{"compound": "cubic La2O3", "space_group": "Ia-3", "system": "Ag on La's site, on the 24d site with 6 O neighbours at a mean 2.45 Å", "method": "HSE06", "remark": "this charge state isn't settled", "d_NN(Ag–O) at q = +3 [Å]": 2.02, "magnitude of the Ag displacement from its lattice site for defect charge +3 [Å]": 0.92, "d_NN(Ag–O) at q = 0 [Å]": 2.03, "magnitude of the Ag displacement from its lattice site for defect charge 0 [Å]": 0.93, "d_NN(Ag–O) at q = -1 [Å]": 2.16, "magnitude of the Ag displacement from its lattice site for defect charge -1 [Å]": 0.64}
{"compound": "Si", "system": "Al–Au complex (Al(Si)–Au(Si)), charge 0, spin 1, about C3v symmetry, nucleus: Si with 3 Si at 2.34 to 2.37 Å and 1 Al at 2.43 Å, 4.05 Å from the atom with the most spin, mean of 3 alike", "method": "HSE06", "remark": "the ground state is unsure; the isotropic part lacks core polarization", "²⁹Si a_iso [MHz]": -8.19, "axial component b of the ²⁹Si hyperfine tensor (A∥ = a + 2b) [MHz]": -2.43}
{"compound": "CH3CH(CH3)CH3* → CH3CH(CH2)CH3* + H* on Al/Ru-terminated RuAl(110)", "method": "RPBE//rev-vdW-DF2", "E_a,app (from the gas-phase reactant) [eV]": 1.00}
{"compound": "HfO2", "space_group": "Pca21", "system": "interstitial O, net spin 0 μB at charge +2 and 1 μB at charge +1, in a metastable form at charge +1", "method": "r2SCAN", "remark": "a lower electronic state was found; one charge is never the lowest (negative U); such values missed their lab check", "Franck–Condon shift d_FC in charge state +2, from the geometry of charge state +1 [eV]": 1.58, "Huang–Rhys factor S for relaxation in charge state +2 from the geometry of charge state +1": 28, "effective phonon frequency ħΩ for charge state +2 in the +2/+1 configuration coordinate diagram [meV]": 52, "Franck–Condon shift d_FC in charge state +1, from the geometry of charge state +2 [eV]": 3.06, "Huang–Rhys factor S for relaxation in charge state +1 from the geometry of charge state +2": 98, "effective phonon frequency ħΩ for charge state +1 in the +2/+1 configuration coordinate diagram [meV]": 29}